First-principles data

When chlorine replacing oxygen (ClO) in CuNb3O8 (P21/c) (Wyck. 4e, frac. coords [0.15, 0.07, 0.45]) is calculated with r2SCAN with HSE06 band edges (remark: further charges may be stable), the unpaired electron number in the q = +1 state is 0.00 and the unpaired electron number in the q = 0 state is 1. We ran HSE on the vacancy–vacancy complex (VMo–VS) in 2H-MoS2 (P63/mmc) and found that its net spin moment at charge 0 is 0 μ_B.